First-principles data

α-cristobalite SiO2(101) with 4.9 Si-CH3 per nm², N atom (in F2N; bonded to 2 F, and to C of the surface) of reacted NF3 (split into CH3F2N (with CH3 from the slab, with no bond to the surface) and F (on Si)), coverage 0.61 per nm² by r2SCAN on r2SCAN+rVV10 geometries (remark: other products may be lower; less sure, as electrons probably drifted into a level that the hole pulls down) → final-state partial charge on N from Bader analysis, including the charge of the core hole 0.08 e, adsorbate's uptake of Bader electrons in response to core ionisation (overstates the charge transfer) 0.39
amorphous Si3N4 surface with 4.3 NH2 and 4.3 NH groups per nm², surface N atom (bonded to 3 Si; 3.7 Å below the adsorbate-free surface's top heavy atom) beside intact adsorbed Hf(NMe2)4, coverage 0.86 per nm² by r2SCAN on r2SCAN+rVV10 geometries (remark: one small patch, and a learned potential made the glass; the surface is metastable, as it has a lower form; a bond of the surface opens) → ground-state Bader charge of N -2.29 e, final-state partial charge on N from Bader analysis, including the charge of the core hole -1.72 e